First-principles data

formula, space group, case, theory, remark, result
CO adsorbed on α-quartz SiO2(0001) with 9.7 F per nm², -, "coverage 0.70 per nm², intact", r²SCAN+rVV10, -, smallest interatomic distance between non-bonded adsorbate C and surface Si atoms 3.48 Å; largest C-O bond length change upon adsorption -0.001 Å
"initially bare TiN(100), then modified (N replaced by O: 11.2 per nm²)", -, "recoil ejection of TiO from the surface, kick along the outward normal to the group TiO as a whole with ligands that it shared with its neighbours, which has 4 Ti-O and 3 O-Ti bonds to the surface and whose Ti lies 0.88 Å below the highest atom, 0.71 nm² cell at 0 K, one trajectory after a recoil of 7.328 eV", r²SCAN molecular dynamics, -, rise in potential energy 12.82 fs into the simulation 1.41 eV; rise in potential energy 25.28 fs into the simulation 2.68 eV; rise in potential energy 41.71 fs into the simulation 4.13 eV; rise in potential energy 63.97 fs into the simulation 4.75 eV; rise in potential energy 111.15 fs into the simulation 5.14 eV; rise in potential energy 167.29 fs into the simulation 5.18 eV
substitutional germanium (Ge_Zn) with additional hydrogen near the a-HfO2/a-InGaZn4O7 heterointerface, -, "z = 1.7 Å into amorphous InGaZn4O7, with z = 0 at interface 1", HSE06 hybrid DFT, one site in one model; not checked against measurements, "binding energy (positive if bound) relative to interstitial H 5.8 Å into the amorphous InGaZn4O7, Fermi level at the VBM of amorphous InGaZn4O7 0.51 eV; H binding energy relative to interstitial H 5.8 Å into a-InGaZn4O7, positive if bound, E_F at the CBM of a-InGaZn4O7 0.51 eV"
the gas-phase protolysis SiH3N(CH3)2 + (CH3)3CNH2 → SiH2(N(CH3)2)(NHC(CH3)3) + H2, -, -, transition-state theory with Eckart tunneling on ωB97M-V//ωB97X-D3(BJ), this method missed its lab check on rates, common logarithm of the limiting high-pressure reaction probability per collision at 100 °C -25.1; common logarithm of the limiting high-pressure reaction probability per collision at 200 °C -21.5; common logarithm of the limiting high-pressure reaction probability per collision at 300 °C -19.0; common logarithm of the limiting high-pressure reaction probability per collision at 400 °C -17.2
hafnium zirconate, #7, "Ta–Al defect pair (TaHf–AlHf), polar orthorhombic phase, Hf and Zr in alternate (001) planes, charge -1, spin 1/2, about C1 symmetry, nucleus: Zr with 7 O at 2.08 to 2.29 Å, 3.39 Å from the atom with the most spin", r²SCAN on HSE06 geometries, hardly checked against measurements for such a metal; the isotropic part lacks core polarization; in a test radical the isotropic part was over 25% off the all-electron value, axial hyperfine parameter b of ⁹¹Zr (defined by A∥ = a + 2b) 0.72 MHz
host Hf-O bond close to the interface of an amorphous HfO2 film on amorphous SiO2, -, "2.1 Å into the amorphous HfO2 from interface 1, total charge 0, reaction: among the atoms of Hf-O + NH3, a step that breaks Hf-O, Hf-O, Hf-O, Hf-O, Hf-O, Hf-O, Hf-O and N-H and forms Hf-O, Hf-N, Hf-O and O-H", HSE06 hybrid DFT, "one path at one site in one model; a more direct path may be much lower; an end point may not be fully relaxed; the climb out of an intermediate well exceeds this barrier; more than one step, with one saddle converged; not checked against measurements", reverse reaction barrier 0.06 eV
Zn4SeS3, P-43m, "interstitial B, an ordered alloy", r2SCAN meta-GGA, -, "shortest B–S bond length, q = +3 1.84 Å; shortest B–S bond length, q = +1 1.66 Å; shortest B–S bond length, q = 0 1.73 Å; shortest B–S bond length, q = -1 1.80 Å"
non-crystalline In-Ga oxide of metal composition In:Ga = 1:5, -, "Ga atom (bonded to 5 O; 2.54 Å from the defect) at interstitial H (charge +1; as a hydroxyl; nearest metals Ga at 2.4 Å, Ga at 2.5 Å, Ga at 2.6 Å, Ga at 2.8 Å and Ga at 3.1 Å)", r2SCAN meta-GGA, "not checked against measurements; a learned potential made the glass; includes a lasting rearrangement of the glass; without the cell's charged background, about 0.2 eV higher per unit of positive charge; with the core hole its sign may differ", initial-state gallium 1s core-electron binding energy minus its mean value in the film without defects -0.02 eV; initial-state chemical shift of the Ga 1s XPS binding energy from the same atom's defect-free value -0.05 eV
surface decomposition of AlF2I* to AlFI* + F* on the Al termination of Ni2Al3(10-11), -, -, r²SCAN+rVV10//rev-vdW-DF2, the same calculation in rev-vdW-DF2 missed its lab check, "intrinsic activation energy of the surface step, from the adsorbed reactant 0.76 eV; transition-state energy relative to the gas-phase reactant -2.12 eV"
β-Si3N4(0001) with surface densities of 6.0 nm⁻² for NH2 and 6.0 nm⁻² for NH, -, "band of the symmetric N-H stretch of weakly hydrogen-bonded NH2 bonded to Si (one mode per cell) at the reacting site after the step N-H* + Hf(NMe2)4 → N-Hf(NMe2)3* + HNMe2, cell area 1.5 nm²", rev-vdW-DF2, the product may have lower forms, average length of the bonds undergoing the stretching vibration 1.020 Å
glassy Ga2O3, -, "O atom (bonded to 3 Ga; 3.46 Å from the defect) at interstitial H (charge +1; as a hydroxyl; nearest metals Ga at 2.3 Å, Ga at 2.4 Å, Ga at 2.4 Å, Ga at 2.5 Å and Ga at 2.9 Å)", HSE06 on r²SCAN geometries, such values missed their lab check; a learned potential made the glass, ¹⁷O quadrupole coupling constant (C_Q) 7.07 MHz
polar Pca2₁ phase of HfO2 with 6.25 cat.% Li and compensating vacancies on 4.69% of O sites, -, "fully relaxed (zero stress), one Hf30Li2O61 SQS realization, single ferroelectric domain, Voigt axes 1 ∥ long lattice vector and 3 ∥ P counted from fluorite", DFT (PBEsol), not checked against measurements, C44 65 GPa; C55 55 GPa; C66 76 GPa
the reaction HI* → H* + I* on Ru(0001) precovered with 1.3 dmbd per nm², -, "1.59 nm² cell, dmbd: 2,3-dimethylbutadiene", harmonic transition-state theory on optB88-vdW//rev-vdW-DF2, the same calculation in rev-vdW-DF2 missed its lab check on clean surfaces' barriers, lg(k_fwd/s⁻¹) at 200 °C 10.4; lg(k_fwd/s⁻¹) at 300 °C 10.8; lg(k_fwd/s⁻¹) at 400 °C 11.1; base-10 logarithm of the per-site reverse rate constant in s⁻¹ at 300 °C and unit coverages -7.0
"CH3CNCH3* → CH3NCCH2* + H*, Al/Cu-terminated η2-CuAl(001), axes b < c < a", -, -, rev-vdW-DF2, not checked against measurements, "reaction energy E_rxn, non-interacting separate adsorbates 0.12 eV"
non-crystalline In–Ga–Zn oxide with [In]:[Ga]:[Zn] = 3:1:2, -, "O atom (of a hydroxyl; neighbours Zn at 2.00 Å (which has 4 O), In at 2.21 Å (5 O), In at 2.27 Å (6 O); H at 0.971 Å; 0.97 Å from the defect) at interstitial H (charge +1; as a hydroxyl; nearest metals Zn at 2.2 Å, Ga at 2.5 Å, In at 2.6 Å, In at 2.9 Å and In at 2.9 Å), broadened by 1 eV, energy scale aligned to the experimental peak of ZnO", LAK with a full core hole on r²SCAN geometries, not checked against measurements; a learned potential made the glass, "O K-edge XANES peak height (absolute cross section, peak 1 of 2) 1.24 Mb; X-ray absorption cross-section σ at the 2nd of 2 O K-edge peaks 0.63 Mb"
bulk CoF2, P42/mnm, etch reaction CoF2(s) + Hacac(g) → CoF(acac)(g) + HF(g), rev-vdW-DF2//r²SCAN+rVV10, only r2SCAN+rVV10 has a lab check's verdict, overall reaction energy per removed atom 1.59 eV